First-principles data

Calculations on ZnO (P63mc) with Mo on 1.39% of the Zn sites (5.9×10²⁰ cm⁻³) (periodic array of neutral dopants, at the undoped r2SCAN lattice, site symmetry 3m, no spin-orbit coupling) with DFT-r2SCAN (remark: not checked against measurements) yield a band center of the lowest minority-spin Mo d-derived CB state above the valence-band maximum of 3.14 eV, a minimum energy of the lowest spin-minority Mo d level in the CB, measured from the valence band maximum of 3.06 eV, a lowest minority-spin Mo d CB resonance, upper edge above E$_v$ of 3.26 eV, a percent occupancy of the lowest minority-spin Mo d resonant level in the conduction band of 0.0 % and a localisation on the Mo atom of the lowest minority-spin Mo d band in the conduction band of 67 %.